compound, theory, energy relative to the starting structure [eV]
"Si: the Si(001) surface with 2 Sn and 2 H added, structure 25a53b", r²SCAN, -3.39